[rev-vdW-DF2] IrSn4 (Ccce), (001) surface, 9.5 Å film: electron work function = 4.34 eV
[LDA] PtCu4 (R-3m): density of states within about 0.4 eV of the Fermi energy = 0.335 states/eV per atom
[WC] TaMoN2 (P63/mmc) (remark: doubtful: it includes the strain energy of another functional's geometry): ΔH_f = -0.92 eV per atom
[PBEsol] Zr4CN (Cmmm): density of states within about 0.4 eV of the Fermi energy = 0.598 states/eV per atom
[Stillinger-Weber (force field)] ZnCdHg2S4 (P-42m): atomic volume = 23.7 A^3/atom
[LDA] lonsdaleite-type Sn: lattice constant a = 4.559 angstrom, lattice constant c = 7.496 angstrom
[r2SCAN] PbSnS2 (Amm2), (010) facet, 8.1 Å thick: computed E_g = 1.44 eV [measured: bulk PbSnS2 (Pnma): optical gap = 1.05 eV]
[PBE] LaScAs2O8 (I-4m2): atomic volume = 13.8 A^3/atom